Sn$_3$Rh$_4$Sr$_2$Ge in P-4m2, #115 | DFT (r2SCAN) | width of the hyperbolic region: 0.00 eV | ⟨ε$_2$^inter⟩ (800–2500 nm): 42
LaYInAl in P4mm | DFT (r2SCAN) | width of the hyperbolic region: 0.00 eV | ⟨ε$_2$^inter⟩ (800–2500 nm): 33